DFT results

We ran r2SCAN+rVV10 on Ga$_2$MgSe$_2$Te$_2$ [P1] and found that its elastic constant C$_{44}$ is 29.8 GPa, its elastic constant C$_{55}$ is 29.7 GPa, its elastic constant C$_{66}$ is 22.8 GPa, its elastic constant C$_{14}$ is -0.7 GPa, its elastic constant C$_{15}$ is -0.9 GPa and its elastic constant C$_{16}$ is -1.2 GPa.
We ran r²SCAN on AlCu$_6$Si [P4/mmm] and found that its elastic constant C$_{11}$ is 208 GPa, its elastic constant C$_{12}$ is 133 GPa, its elastic constant C$_{13}$ is 138 GPa, its elastic constant C$_{33}$ is 201 GPa, its elastic constant C$_{44}$ is 96.2 GPa and its elastic constant C$_{66}$ is 95.9 GPa.
We ran r²SCAN on AlMgNiRh [F$\bar{4}$3m] and found that its elastic constant C$_{11}$ is 192 GPa, its elastic constant C$_{12}$ is 135 GPa and its elastic constant C$_{44}$ is 101 GPa.
When AlO$_3$V [Pnma] is calculated with r2SCAN+U, the elastic constant C$_{11}$ is 438 GPa, the elastic constant C$_{12}$ is 203 GPa, the elastic constant C$_{13}$ is 128 GPa, the elastic constant C$_{22}$ is 413 GPa, the elastic constant C$_{23}$ is 134 GPa and the elastic constant C$_{33}$ is 398 GPa.
When Ni$_3$RhSc$_2$ [R$\bar{3}$m] is calculated with r²SCAN, the elastic constant C$_{11}$ is 250 GPa, the elastic constant C$_{12}$ is 130 GPa, the elastic constant C$_{13}$ is 114 GPa, the elastic constant C$_{33}$ is 263 GPa, the elastic constant C$_{44}$ is 61.4 GPa and the elastic constant C$_{14}$ is 16.1 GPa.
We ran r²SCAN on Ag$_2$BiCuF$_8$ [P$\bar{1}$] and found that its elastic constant C$_{45}$ is -8.7 GPa, its elastic constant C$_{46}$ is -3.0 GPa and its elastic constant C$_{56}$ is -1.0 GPa.
When F$_6$InPt [C2/m] is calculated with r2SCAN+rVV10 (remark: elastically unstable), the elastic constant C$_{46}$ is 4.7 GPa.
We ran r²SCAN on Fe6Al5 [C2/m] and found that its elastic constant C$_{11}$ is 260 GPa, its elastic constant C$_{12}$ is 97.3 GPa, its elastic constant C$_{13}$ is 80.1 GPa, its elastic constant C$_{22}$ is 209 GPa, its elastic constant C$_{23}$ is 96.0 GPa and its elastic constant C$_{33}$ is 232 GPa.
When Al$_2$Ba$_3$Bi$_4$ [C2/c] is calculated with r2SCAN+rVV10, the elastic constant C$_{11}$ is 47.1 GPa, the elastic constant C$_{12}$ is 17.1 GPa, the elastic constant C$_{13}$ is 25.1 GPa, the elastic constant C$_{22}$ is 67.2 GPa, the elastic constant C$_{23}$ is 20.1 GPa and the elastic constant C$_{33}$ is 37.5 GPa.
We ran r²SCAN on CaMg5In6 [Immm] and found that its elastic constant C$_{11}$ is 76.6 GPa, its elastic constant C$_{12}$ is 34.9 GPa, its elastic constant C$_{13}$ is 24.6 GPa, its elastic constant C$_{22}$ is 66.6 GPa, its elastic constant C$_{23}$ is 34.9 GPa and its elastic constant C$_{33}$ is 68.9 GPa.
We ran r²SCAN on Zr6P2S [C2/m] and found that its elastic constant C$_{46}$ is 13.7 GPa.
We ran r2SCAN+rVV10 on BiIO$_3$Te [P2$_1$/c] and found that its elastic constant C$_{11}$ is 37.7 GPa, its elastic constant C$_{12}$ is 10.9 GPa, its elastic constant C$_{13}$ is 20.7 GPa, its elastic constant C$_{22}$ is 81.4 GPa, its elastic constant C$_{23}$ is 15.1 GPa and its elastic constant C$_{33}$ is 59.8 GPa.
When Ag$_4$Ga$_3$Sr$_2$Zn [P$\bar{4}$m2] is calculated with r²SCAN, the elastic constant C$_{11}$ is 88.0 GPa, the elastic constant C$_{12}$ is 34.4 GPa, the elastic constant C$_{13}$ is 57.7 GPa, the elastic constant C$_{33}$ is 75.2 GPa, the elastic constant C$_{44}$ is 23.1 GPa and the elastic constant C$_{66}$ is 13.5 GPa.
When C$_3$FeNO$_4$Tl [P2$_1$3] is calculated with r²SCAN, the elastic constant C$_{11}$ is 19.9 GPa, the elastic constant C$_{12}$ is 7.9 GPa and the elastic constant C$_{44}$ is 3.6 GPa.
We ran r2SCAN+U on GeMoO$_6$Sc [P4$_2$nm] and found that its elastic constant C$_{11}$ is 313 GPa, its elastic constant C$_{12}$ is 197 GPa, its elastic constant C$_{13}$ is 163 GPa, its elastic constant C$_{33}$ is 430 GPa, its elastic constant C$_{44}$ is 111 GPa and its elastic constant C$_{66}$ is 218 GPa.
When MgV2Se4 [C2/m] is calculated with r²SCAN, the elastic constant C$_{11}$ is 109 GPa, the elastic constant C$_{12}$ is 30.1 GPa, the elastic constant C$_{13}$ is 35.4 GPa, the elastic constant C$_{22}$ is 136 GPa, the elastic constant C$_{23}$ is 42.8 GPa and the elastic constant C$_{33}$ is 121 GPa.
We ran r2SCAN+rVV10 on O$_5$PdS$_2$ [Cmcm] and found that its elastic constant C$_{44}$ is 24.8 GPa, its elastic constant C$_{55}$ is 2.0 GPa and its elastic constant C$_{66}$ is 3.3 GPa.
When InMg$_2$Pt [P6$_3$/mmc] is calculated with r²SCAN, the elastic constant C$_{11}$ is 157 GPa, the elastic constant C$_{12}$ is 101 GPa, the elastic constant C$_{13}$ is 41.0 GPa, the elastic constant C$_{33}$ is 139 GPa and the elastic constant C$_{44}$ is 31.5 GPa.
When HgInPSe [R3m] is calculated with r2SCAN+rVV10, the elastic constant C$_{11}$ is 94.6 GPa, the elastic constant C$_{12}$ is 42.1 GPa, the elastic constant C$_{13}$ is 42.3 GPa, the elastic constant C$_{33}$ is 115 GPa, the elastic constant C$_{44}$ is 19.4 GPa and the elastic constant C$_{14}$ is -8.7 GPa.
We ran r²SCAN on PdSn$_3$Sr$_3$ [C2/m] and found that its elastic constant C$_{11}$ is 73.5 GPa, its elastic constant C$_{12}$ is 25.4 GPa, its elastic constant C$_{13}$ is 26.2 GPa, its elastic constant C$_{22}$ is 83.8 GPa, its elastic constant C$_{23}$ is 31.4 GPa and its elastic constant C$_{33}$ is 77.6 GPa.
We ran r2SCAN+U on Co$_3$Cu$_2$O$_8$ [P$\bar{1}$] and found that its elastic constant C$_{44}$ is 102 GPa, its elastic constant C$_{55}$ is 125 GPa, its elastic constant C$_{66}$ is 112 GPa, its elastic constant C$_{14}$ is -4.6 GPa, its elastic constant C$_{15}$ is 0.7 GPa and its elastic constant C$_{16}$ is 8.8 GPa.
When Co$_4$Si$_6$Sr [I$\bar{4}$2m] is calculated with r²SCAN, the elastic constant C$_{11}$ is 297 GPa, the elastic constant C$_{12}$ is 61.7 GPa, the elastic constant C$_{13}$ is 77.4 GPa, the elastic constant C$_{33}$ is 333 GPa, the elastic constant C$_{44}$ is 106 GPa and the elastic constant C$_{66}$ is 14.8 GPa.
We ran r2SCAN+rVV10 on AsBaCaF [P4/nmm] and found that its elastic constant C$_{11}$ is 80.0 GPa, its elastic constant C$_{12}$ is 16.0 GPa, its elastic constant C$_{13}$ is 32.2 GPa, its elastic constant C$_{33}$ is 41.6 GPa, its elastic constant C$_{44}$ is 16.6 GPa and its elastic constant C$_{66}$ is 22.7 GPa.
We ran r²SCAN on MoO$_7$SeZn$_2$ [P2$_1$] and found that its elastic constant C$_{44}$ is 27.0 GPa, its elastic constant C$_{55}$ is 18.9 GPa, its elastic constant C$_{66}$ is 27.5 GPa, its elastic constant C$_{15}$ is 1.3 GPa, its elastic constant C$_{25}$ is 3.1 GPa and its elastic constant C$_{35}$ is 9.3 GPa.
When Cl$_3$MoO [P2$_1$/c] is calculated with r2SCAN+U+rVV10, the elastic constant C$_{44}$ is 7.5 GPa, the elastic constant C$_{55}$ is 5.8 GPa, the elastic constant C$_{66}$ is 3.7 GPa, the elastic constant C$_{15}$ is 2.7 GPa, the elastic constant C$_{25}$ is -2.0 GPa and the elastic constant C$_{35}$ is -0.7 GPa.
We ran r²SCAN on Cu$_2$HfS$_2$Se [C2/m] and found that its elastic constant C$_{11}$ is 117 GPa, its elastic constant C$_{12}$ is 40.7 GPa, its elastic constant C$_{13}$ is 37.4 GPa, its elastic constant C$_{22}$ is 126 GPa, its elastic constant C$_{23}$ is 36.6 GPa and its elastic constant C$_{33}$ is 66.0 GPa.
We ran r²SCAN on NPdTi$_6$ [P$\bar{1}$] and found that its elastic constant C$_{24}$ is -14.9 GPa, its elastic constant C$_{25}$ is 11.1 GPa, its elastic constant C$_{26}$ is -10.9 GPa, its elastic constant C$_{34}$ is 1.8 GPa, its elastic constant C$_{35}$ is -2.1 GPa and its elastic constant C$_{36}$ is 14.9 GPa.
When Au$_2$CaY$_3$ [Pmc2$_1$] is calculated with r²SCAN, the elastic constant C$_{44}$ is 14.9 GPa, the elastic constant C$_{55}$ is 30.1 GPa and the elastic constant C$_{66}$ is 28.3 GPa.
We ran r²SCAN on AuCuIn [Imma] and found that its elastic constant C$_{44}$ is 36.3 GPa, its elastic constant C$_{55}$ is 45.9 GPa and its elastic constant C$_{66}$ is 24.2 GPa.
When GeMgNa$_2$O$_4$ [Pc] is calculated with r²SCAN, the elastic constant C$_{44}$ is 44.2 GPa, the elastic constant C$_{55}$ is 44.9 GPa, the elastic constant C$_{66}$ is 26.2 GPa, the elastic constant C$_{15}$ is 0.1 GPa, the elastic constant C$_{25}$ is -1.0 GPa and the elastic constant C$_{35}$ is 0.2 GPa.
When Y3Mg3Rh2Pt [P-62m] is calculated with r²SCAN, the elastic constant C$_{11}$ is 121 GPa, the elastic constant C$_{12}$ is 62.2 GPa, the elastic constant C$_{13}$ is 75.8 GPa, the elastic constant C$_{33}$ is 113 GPa and the elastic constant C$_{44}$ is 41.3 GPa.
We ran r2SCAN+rVV10 on C$_{10}$H$_{10}$ClNO$_4$ [P2$_1$/m] and found that its elastic constant C$_{46}$ is 3.7 GPa.